Q: What does r2SCAN+rVV10 with HSE06 band edges give for a tetragonal LiOH (001)/cubic BeTe (100) junction?
A: The valence band discontinuity ΔE$_v$ (positive if higher in the film) is -3.79 eV and the conduction band discontinuity ΔE$_c$ (positive if higher in the film) is 0.0151 eV.

Q: What does r2SCAN+rVV10 with HSE06 band edges give for an orthorhombic Sr$_3$SiO (010)/orthorhombic GeAsSe (001) junction?
A: The valence band discontinuity ΔE$_v$ (positive if higher in the film) is 1.73 eV and the conduction band discontinuity ΔE$_c$ (positive if higher in the film) is 0.140 eV.

Task: estimate the r2SCAN+rVV10 with HSE06 band edges result for a cubic NaF (100)/orthorhombic SiB$_3$ (100) junction.
Answer: valence band discontinuity ΔE$_v$ (positive if higher in the film) -4.36 eV and conduction band discontinuity ΔE$_c$ (positive if higher in the film) 2.28 eV

Q: What does r2SCAN+rVV10 with HSE06 band edges give for Fm-3m NaBr(100) on Imma SiB3(010)?
A: The valence band discontinuity ΔE$_v$ (positive if higher in the film) is -1.82 eV and the conduction band discontinuity ΔE$_c$ (positive if higher in the film) is 1.33 eV.

Q: What does r2SCAN+rVV10 with HSE06 band edges give for a cubic CdSe (100)/cubic SrS (100) junction?
A: The valence band discontinuity ΔE$_v$ (positive if higher in the film) is 0.661 eV and the conduction band discontinuity ΔE$_c$ (positive if higher in the film) is -1.36 eV.

Q: What does r2SCAN+rVV10 with HSE06 band edges give for a hexagonal CuAlO$_2$ (11$\bar{2}$0)/monoclinic SnNb$_2$O$_6$ (100) junction?
A: The valence band discontinuity ΔE$_v$ (positive if higher in the film) is 0.592 eV and the conduction band discontinuity ΔE$_c$ (positive if higher in the film) is 1.61 eV.

Task: estimate the r2SCAN+rVV10 with HSE06 band edges result for a trigonal SiO$_2$ (10$\bar{1}$0)/tetragonal ScPO$_4$ (110) junction.
Answer: valence band discontinuity ΔE$_v$ (positive if higher in the film) 0.511 eV and conduction band discontinuity ΔE$_c$ (positive if higher in the film) 1.67 eV

Q: What does r2SCAN+rVV10 with HSE06 band edges give for a cubic RbCl (100)/cubic SrO (100) junction?
A: The valence band discontinuity ΔE$_v$ (positive if higher in the film) is -2.47 eV and the conduction band discontinuity ΔE$_c$ (positive if higher in the film) is -0.954 eV.

Q: What does r2SCAN+rVV10 with HSE06 band edges give for a cubic BaF$_2$ (110)/cubic Y$_2$O$_3$ (110) junction?
A: The valence band discontinuity ΔE$_v$ (positive if higher in the film) is -2.89 eV and the conduction band discontinuity ΔE$_c$ (positive if higher in the film) is 0.265 eV.

Task: estimate the r2SCAN+rVV10 with HSE06 band edges result for a cubic SrSe (100)/cubic LuNiSb (100) junction.
Answer: valence band discontinuity ΔE$_v$ (positive if higher in the film) -2.71 eV and conduction band discontinuity ΔE$_c$ (positive if higher in the film) -0.113 eV

Q: What does r2SCAN+rVV10 with HSE06 band edges give for Fd-3m Si(111) on P-3m1 Pr2O3(0001) (remark: 4f levels left out)?
A: The valence band discontinuity ΔE$_v$ (positive if higher in the film) is 3.63 eV and the conduction band discontinuity ΔE$_c$ (positive if higher in the film) is -0.454 eV.
Experimentally, the interface of Si with Pr2O3 has a valence band offset of 1.1 eV (Si's edge is the higher, film, XPS) and a conduction band offset of 1.1 eV (Pr2O3's edge is the higher).

Q: What does r2SCAN+rVV10 with HSE06 band edges give for a cubic ScN (100)/cubic Gd$_2$Ti$_2$O$_7$ (100) junction (remark: 4f levels left out)?
A: The valence band discontinuity ΔE$_v$ (positive if higher in the film) is 2.48 eV and the conduction band discontinuity ΔE$_c$ (positive if higher in the film) is -1.09 eV.

Q: What does r2SCAN+rVV10 with HSE06 band edges give for a cubic KF (100)/cubic MnSe (100) junction?
A: The valence band discontinuity ΔE$_v$ (positive if higher in the film) is -5.92 eV and the conduction band discontinuity ΔE$_c$ (positive if higher in the film) is 0.287 eV.

Q: What does r2SCAN+rVV10 with HSE06 band edges give for R-3c AlF3(01-12) on Cmc21 Si2N2O(110)?
A: The valence band discontinuity ΔE$_v$ (positive if higher in the film) is -3.91 eV and the conduction band discontinuity ΔE$_c$ (positive if higher in the film) is 0.187 eV.

Task: estimate the r2SCAN+rVV10 with HSE06 band edges result for a rhombohedral CdCl$_2$ (0001)/trigonal SnSe$_2$ (0001) junction.
Answer: valence band discontinuity ΔE$_v$ (positive if higher in the film) -2.38 eV and conduction band discontinuity ΔE$_c$ (positive if higher in the film) 1.22 eV

Q: What does r2SCAN+rVV10 with HSE06 band edges give for a hexagonal MoTe$_2$ (0001)/rhombohedral TlErS$_2$ (0001) junction (remark: 4f levels left out)?
A: The valence band discontinuity ΔE$_v$ (positive if higher in the film) is -0.807 eV and the conduction band discontinuity ΔE$_c$ (positive if higher in the film) is -1.41 eV.

Q: What does r2SCAN+rVV10 with HSE06 band edges give for Pnma SrCaGe(100) on Pnma SrCaSi(100), fit 2?
A: The valence band discontinuity ΔE$_v$ (positive if higher in the film) is 0.0920 eV and the conduction band discontinuity ΔE$_c$ (positive if higher in the film) is 0.107 eV.

Q: What does r2SCAN+rVV10 with HSE06 band edges give for a cubic LiBr (100)/rhombohedral Bi$_2$Te$_3$ (0001) junction?
A: The valence band discontinuity ΔE$_v$ (positive if higher in the film) is -1.52 eV and the conduction band discontinuity ΔE$_c$ (positive if higher in the film) is 4.35 eV.

Task: estimate the r2SCAN+rVV10 with HSE06 band edges result for a cubic SrTiO$_3$ (110)/orthorhombic ZrGeTe$_4$ (010) junction.
Answer: valence band discontinuity ΔE$_v$ (positive if higher in the film) -2.20 eV and conduction band discontinuity ΔE$_c$ (positive if higher in the film) 0.499 eV

Task: estimate the r2SCAN+rVV10 with HSE06 band edges result for P4/nmm CaHCl(001) on P21/m PbTi3O7(001).
Answer: valence band discontinuity ΔE$_v$ (positive if higher in the film) 0.527 eV and conduction band discontinuity ΔE$_c$ (positive if higher in the film) 2.16 eV

Q: What does r2SCAN+rVV10 with HSE06 band edges give for Fm-3m CaS(100) on R-3m RbTmS2(10-11), fit 3 (remark: 4f levels left out)?
A: The valence band discontinuity ΔE$_v$ (positive if higher in the film) is 0.813 eV and the conduction band discontinuity ΔE$_c$ (positive if higher in the film) is 1.03 eV.

Q: What does r2SCAN+rVV10 with HSE06 band edges give for a cubic SrF$_2$ (110)/tetragonal ZnAl$_2$Te$_4$ (100) junction?
A: The valence band discontinuity ΔE$_v$ (positive if higher in the film) is -2.70 eV and the conduction band discontinuity ΔE$_c$ (positive if higher in the film) is 4.18 eV.

Task: estimate the r2SCAN+rVV10 with HSE06 band edges result for C2/m Al2O3(100) on Fm-3m LiF(100).
Answer: valence band discontinuity ΔE$_v$ (positive if higher in the film) 2.68 eV and conduction band discontinuity ΔE$_c$ (positive if higher in the film) -2.54 eV

Q: What does r2SCAN+rVV10 with HSE06 band edges give for a cubic MgS (100)/orthorhombic Ca$_2$Al$_2$O$_5$ (110) junction?
A: The valence band discontinuity ΔE$_v$ (positive if higher in the film) is -0.736 eV and the conduction band discontinuity ΔE$_c$ (positive if higher in the film) is -2.19 eV.